r2SCAN meta-GGA gives an O atom (bonded to 3 In; 3.41 Å from the defect) at an O vacancy holding one H (charge +1; as H on metal; the missing O was bonded to 3 In; nearest metals In at 1.9 Å, In at 2.3 Å, In at 2.4 Å, In at 3.4 Å and In at 4.0 Å) in In2O3 (amorphous) (remark: not checked against measurements; a learned potential made the glass; without the cell's charged background, about 0.2 eV higher per unit of positive charge; with the core hole its sign may differ) an initial-state chemical shift of the O 1s binding energy from its mean in the defect-free film of 0.05 eV and a change in the atom's initial-state O 1s binding energy on introducing the defect of 0.15 eV.

HSE06 on r2SCAN geometries predicts that an O atom (bonded to 1 In and 3 Zn; 3.25 Å from the defect) at interstitial H (charge -1; as a hydroxyl; nearest metals Ga at 2.3 Å, In at 2.7 Å, In at 2.7 Å, Zn at 3.1 Å and In at 3.2 Å) in amorphous In-Ga-Zn-O (In:Ga:Zn = 3:1:2) (remark: such values missed their lab check; a learned potential made the glass; metals trap two of the electrons, and in HSE06 such forms are almost never as stable as charge +1; includes a lasting rearrangement of the glass) has a ¹⁷O C_Q of 2.81 MHz.

ωB97M-V//ωB97X-D3(BJ) gives gaseous Co(CO)4⁺ (triplet, cation of: tetracarbonylcobalt) (remark: a ground state's spin is unsure) an E(singlet) − E(triplet) of 0.43 eV.

r2SCAN meta-GGA gives an O atom (bonded to 1 In, 1 Ga and 1 Zn; 3.02 Å from the defect) at interstitial H (charge -1; as H on metal; nearest metals Zn at 1.7 Å, Zn at 1.8 Å, Ga at 2.2 Å, Zn at 2.9 Å and Zn at 3.1 Å) in amorphous In-Ga-Zn oxide (In:Ga:Zn = 1:1:2) (remark: not checked against measurements; a learned potential made the glass; usually not the lowest form at this charge; includes a lasting rearrangement of the glass; without the cell's charged background, about 0.2 eV higher per unit of positive charge; with the core hole its sign may differ) an initial-state chemical shift of the O 1s binding energy from its mean in the defect-free film of -0.65 eV and a change in the atom's initial-state O 1s binding energy on introducing the defect of 0.08 eV.

HSE06 on r2SCAN+rVV10 geometries gives free-standing TiO2 in the rutile structure (P42/mnm, (110) slab, thickness = 2 cation layers) (pristine surface) (remark: not checked against measurements; the k-mesh can miss a band edge) an electron affinity from the bulk CBM, averaged over both surfaces of 4.45 eV.

transition-state theory on r2SCAN+rVV10 predicts that the reaction SiH2Cl2(g) → SiHCl2* + H* (dissociative adsorption; SiHCl2 goes to the Si adatom and H to the Si rest atom) at an adatom and the nearest rest atom (bare Si and bare Si) on clean Si(111)-2×2 with adatoms (1.54 nm² cell) (remark: this method missed its lab check on barriers) has a log10[k(800 °C)/s⁻¹], starting from the adsorbed state of 9.5 and a log10[k(1000 °C)/s⁻¹], starting from the adsorbed state of 9.9.

scalar-relativistic r2SCAN gives the Si + I system (two neutral atoms in free space) (zero of energy at infinitely separated atoms, lowest electronic state obtained) (remark: not checked against measurements) an interatomic potential energy U(r) at r = 2 Å of -1.277 eV and an interatomic potential energy U(r) at r = 2.2 Å of -2.889 eV.

transition-state theory on rev-vdW-DF2//r2SCAN+rVV10 predicts that the reaction WF6 → WF5* + F* at a full inhibitor layer of acetylacetone (enol) (bound by Hacac + NH2* → C5H7O2* + NH3; 3.4 per nm²) on a-Si3N4 with 4.3 NH2/nm² and 4.3 NH/nm² (1.16 nm² slab cell, gas phase at 10 Pa) (remark: not checked against measurements; from a constrained structure, not a true saddle; its edge-sharing tetrahedra may be unusually reactive; its electronic state is in doubt; one patch of a glass that a learned potential made; the slab has a lower form; with estimated vibrations) has an Arrhenius parameter Ea for the rate constant from the adsorbed state at 400 °C of 1.70 eV, a base-10 logarithm of the unimolecular rate constant from the adsorbed state in s⁻¹ at 400 °C of 0.0 and a base-10 logarithm of the per-site forward rate in s⁻¹ at 400 °C, assuming no reverse reaction of -10.4.

DFT-LDA predicts that bilayer HfS2 in the antiparallel AbC CbA configuration (P⊥ = 2 GPa, sites bottom → top, anions uppercase) (remark: not checked against measurements) has a relative energy (enthalpy) vs. AbC AcB stacking of 108.24 meV per unit cell and a spacing of the atomic planes bounding the van der Waals gap of 3.126 Å.

HSE06 on r2SCAN+rVV10 geometries gives B-substituted Al0.67Sc0.33N in the layered hexagonal phase, kept flat, with B at 8.33% cation-site occupancy (in-plane lattice fixed to that of wurtzite (0001) at +1% biaxial strain, one Al28Sc16B4N48 special quasirandom structure) (remark: not checked against measurements) a ΔE relative to the wurtzite film of 165.3 meV per formula unit.

r2SCAN meta-GGA predicts that a (110)-oriented surface of Al3Sc intermetallic in Pm-3m (L12 structure, 17.3 Å slab, relaxed in the 1×1 cell, cut between atomic planes 1.44 Å apart, with Al and Sc outermost on one side and Al on the other, on the side cut with Al and Sc outermost, for the Al atom 1.39 Å below the outermost atom) has an out-of-plane displacement Δz from the bulk site (positive outward) of 0.08 Å, a displacement parallel to the surface from the ideal bulk site of 0.01 Å, a partial charge from Bader analysis of -0.53 e and a shortest Al-Al interatomic distance of 2.855 Å.

B2GP-PLYP-D3(BJ)//ωB97X-D3(BJ) gives the gas-phase dissociative ionization e⁻ + HfI3 → HfI2 + I⁺ + 2 e⁻ (remark: not checked against measurements; includes a large, rough spin-orbit shift) a thermodynamic energy threshold E_thr at 0 K of 14.08 eV.

PBE0-D3(BJ)//ωB97X-D3(BJ) predicts that gaseous N2H (name: diazenyl radical) (remark: the neutral has a lower form) has an adiabatic ionization energy of 8.48 eV.

HSE06 hybrid DFT predicts that an interstitial tantalum atom in wurtzite GaN (remark: the guest may have taken a host atom's site) has a d_min(Ta–N), q = +3 of 1.97 Å and a d_min(Ta–N), q = +2 of 1.98 Å.

HSE06 on r2SCAN geometries gives an In atom (bonded to 6 O; 3.94 Å from the defect) at an O vacancy (charge 0; the missing O was bonded to 3 In and 1 Zn; nearest metals Zn at 1.9 Å, In at 2.1 Å, In at 2.2 Å, In at 2.7 Å and Zn at 3.3 Å) in amorphous In-Zn oxide (In:Zn = 1:1) (remark: such values missed their lab check, which had only other elements; a learned potential made the glass; the structure isn't a minimum in HSE06; it may ionize in a larger cell) a ¹¹⁵In nuclear quadrupole coupling constant (C_Q) of -184 MHz.

transition-state theory on HSE06-D3(BJ)//r2SCAN+rVV10 gives the reaction O-SiH2(NHtBu)* + NH3 → O-SiH2(NH2)* + tBuNH2 (co-reactant's ligand exchange; following O-H* + SiH2(NHtBu)2 → O-SiH2(NHtBu)* + tBuNH2; the grafted Si is bonded to one O of the surface) on α-cristobalite SiO2(101) with 4.9 Q3 silanols (single Si-OH) per nm² (in-plane supercell area 1.63 nm²) (remark: r2SCAN+rVV10 missed its lab check on barriers; a higher saddle may lie on the way; a lower path may exist; the products lie above the transition state) a base-10 logarithm of the per-site rate (s⁻¹, per free site) of barrier crossing from the gas at 1 Torr and 100 °C of -3.0, a base-10 logarithm of the per-site rate (s⁻¹, per free site) of barrier crossing from the gas at 1 Torr and 200 °C of -2.2, a base-10 logarithm of the per-site rate (s⁻¹, per free site) of barrier crossing from the gas at 1 Torr and 300 °C of -1.6, a base-10 logarithm of the per-site rate (s⁻¹, per free site) of barrier crossing from the gas at 1 Torr and 400 °C of -1.2, a log10[k(100 °C)/s⁻¹], starting from the adsorbed state of -0.7 and a log10[k(200 °C)/s⁻¹], starting from the adsorbed state of 1.9.

r2SCAN+rVV10 gives OH on P's site in free-standing monolayer phosphorene a stable charge state at midgap Fermi level of 0.00 e.

r2SCAN+rVV10 predicts that GaMe3 adsorbed on AlN(0001), with NH2 on three in four of the top Al atoms and NH3 on the rest (coverage 1.00 per nm², intact) (remark: the slab has an unscreened polarization field) has a net QTAIM charge of the adsorbate of -0.10 e and a ΔE_vac on adsorption of 0.85 eV.

transition-state theory on rev-vdW-DF2//r2SCAN+rVV10 (no better than guessing on published processes) predicts that the initial uptake of bis(ethylcyclopentadienyl)ruthenium after the inhibitor trimethylamine (100 Pa; a layer with a one-molecule gap in each cell wherever it stays) on clean Ru(0001) vs. SiOCH modelled as methylated a-SiO2 with 2.8 Si-CH3/nm² and 1.4 OH/nm² (precursor pressure of 10 Pa) (remark: this method missed its lab check on sticking probabilities; first steps on ideal surfaces, not a film's selectivity; one patch of a glass that a learned potential made; the limits are for a further step that takes 1 s or no time; the slab may have a lower form; this approach missed its lab check on selectivity; uptake on Ru(0001) may be too high; uptake on SiOCH may be too high) has a lower bound on the base-10 logarithm of the uptake rate on Ru(0001) relative to SiOCH at 150 °C of 19.0 and an orders of magnitude by which uptake on Ru(0001) is faster than on SiOCH at 150 °C, upper limit of 22.0.

PBEsol ΔSCF on r2SCAN+rVV10 geometries gives an O atom (bonded to Ru, and to 3 Rh of the surface) of intact adsorbed RuO4 on clean (111) surface of rhodium (θ = 1.01 nm⁻²) (remark: not checked against measurements; partly dissociated, with a bond stretched by over 18%; at best metastable, as a reacted form is lower) a chemical shift of the oxygen 1s binding energy relative to oxygen bonded to ruthenium in RuO4 vapour, corrected by adding the work function of the adsorbate-free surface of -4.06 eV.

rev-vdW-DF2 gives Ti adatom on free-standing monolayer h-BN (remark: not checked against measurements) a binding energy of the free neutral atom to the sheet (positive if bound) of 0.96 eV.

rev-vdW-DF2 on r2SCAN+rVV10 geometries gives one HCl molecule in amorphous SiO2 with one OH group to six Si (modelled as Si36O75H6) (at one cell's bottleneck, in a ring of 10 Si and 10 O atoms, centred 0.68 Å from the nearest atom of the undisturbed glass, closest contact H to O 1.56 Å) (remark: not checked against measurements; the glass is a bond-switching model; the top is approximate, as no saddle converged) an activation energy of permeability (peak of the lowest-barrier path across the glass, gas-phase reference) of 1.64 eV and an energy barrier for diffusion along the easiest path through the glass (highest point minus lowest-energy site) of 2.04 eV.

r2SCAN+rVV10 gives aniline adsorbed on amorphous InGaZnO4 with 6.9 OH per nm² (not dissociated, surface concentration 0.86E14 cm-2) (remark: one small patch, and a learned potential made the glass; the surface is metastable, as it has a lower form) a closest bonding distance of adsorbate N to surface Ga of 2.27 Å, a min. d(H···O), H-bond with the adsorbed molecule's N-H as the donor of 1.98 Å, a largest Δr(C–N) upon adsorption of 0.034 Å and a largest Δr(N–H) upon adsorption of 0.017 Å.

r2SCAN molecular dynamics gives the recoil ejection of GeH from the surface of H-terminated Ge(110) (one H per surface Ge atom) (single trajectory, recoil energy 8.827 eV, whole GeH group kicked along the outward surface normal, 3 Ge–Ge bonds to the surface, group's Ge atom 1.26 Å below the topmost atom, 1.36 nm² cell, 0 K) a potential energy gain after 10.6 fs of 0.73 eV, a potential energy gain after 22.31 fs of 2.14 eV, a potential energy gain after 35.15 fs of 3.69 eV, a potential energy gain after 50.46 fs of 4.84 eV, a potential energy gain after 70.26 fs of 5.73 eV and a potential energy gain after 92.3 fs of 5.56 eV.

RPBE//rev-vdW-DF2 gives the reaction IrCp(CO)2* + H* → Ir(CO)2* + CpH* on Ir(111) (remark: the saddle is only one stage's, and another may be higher; a lower path, on which other bonds change too, may exist; DFT didn't follow the whole path) a barrier height from the separately adsorbed reactants of 1.15 eV.

transition-state theory on r2SCAN+rVV10 predicts that the reaction PH3(g) → PH2* + H* (dissociative adsorption) at the two atoms of one dimer (bare Ge and bare Ge) on clean Si(001)-2×1 (2.36 nm² cell) (remark: this method missed its lab check on barriers; the adsorbed state is at another site) has a log10[k(400 °C)/s⁻¹], starting from the adsorbed state of 5.2, a log10[k(600 °C)/s⁻¹], starting from the adsorbed state of 6.8, a log10[k(800 °C)/s⁻¹], starting from the adsorbed state of 7.9 and a log10[k(1000 °C)/s⁻¹], starting from the adsorbed state of 8.6.

HSE06 hybrid DFT gives the Y adatom defect in free-standing monolayer MoSe2 (2H phase) (remark: the same atoms are lower as another defect; such sites, shapes and spins missed their lab check) a N_↑ − N_↓ (q = +2) of 1 μB, a shortest Y–Se bond length, charge state +2 of 2.70 Å, a z(Y) − z(outer atomic plane), charge state q = +2 of 1.89 Å, an atomic charge of Y by Bader partitioning, total charge +2 of 1.60 e, a N_↑ − N_↓ (q = +1) of 2 μB and a shortest Y–Se bond length, charge state +1 of 2.69 Å.

HSE06 on r2SCAN geometries gives an O atom (bonded to 2 Ga; to 2 Ga and 1 Zn without the defect; 1.69 Å from the defect) at interstitial H (charge -1; as a hydroxyl; nearest metals Zn at 2.3 Å, Ga at 2.3 Å, Ga at 2.5 Å, Ga at 3.2 Å and Zn at 3.3 Å) in amorphous Ga-Zn oxide (Ga:Zn = 1:1) (remark: such values missed their lab check; a learned potential made the glass; it may ionize in a larger cell; metals trap two of the electrons, and in HSE06 such forms are almost never as stable as charge +1; includes a lasting rearrangement of the glass; the sign means little, as η is near 1) a ¹⁷O C_Q of -4.19 MHz.

r2SCAN+rVV10 gives the band of the symmetric C-H stretch of CH3 bonded to N (one mode per cell) at the reacting site after the step SiMe3(NMe2) → SiMe3* + NMe2* on (-111)-oriented monoclinic HfO2 with a bare surface (1.3 nm² per periodic cell) (remark: such values missed their lab check in r2SCAN+rVV10; the product may have lower forms) a ν̃_harm of 2942 1/cm, an anharmonicity-corrected wavenumber (Morse model) of 2817 1/cm and a harmonic wavenumber after deuteration (H → D) of 2121 1/cm.

PBEsol + Boltzmann transport with electron-phonon scattering predicts that beta-ZrSi in Cmcm (lattice parameters ordered b > a > c) (remark: the same calculation in r2SCAN missed its lab check) has an electron-phonon resistivity at 295 K along [100] of 12.9 μΩ cm, a ρb(295 K), phonon-limited of 12.6 μΩ cm, a c-axis phonon-limited resistivity at 295 K of 10.1 μΩ cm, an electron-phonon resistivity ρe-ph at 295 K (inverse of the orientationally averaged conductivity) of 11.7 μΩ cm and an electron mean free path λ at 295 K, from the ρλ product and the phonon-limited resistivity of 19.3 nm.

ωB97X-D3(BJ) predicts that gaseous InOF (name: fluorooxoindium) has a Hirshfeld charge q(In) of 0.83 e, a Hirshfeld charge q(O) of -0.51 e and a Hirshfeld charge q(F) of -0.32 e.

r2SCAN-D4/SMD//B3LYP-D4 with 12 explicit outer waters predicts that the aqueous equilibrium [Ce(H2O)8]³⁺ + C2O4²⁻ ⇌ [Ce(C2O4)(H2O)6]⁺ + 2 H2O (ligand, in any protonation state: oxalate) (remark: the same calculation in ωB97M-V/SMD missed its lab check; the method's mean absolute error on like measurements is 1.9 log units; Ce's f orbital was held fixed, which can move it by several kJ/mol) has a log K for binding at 25 °C of 6.8.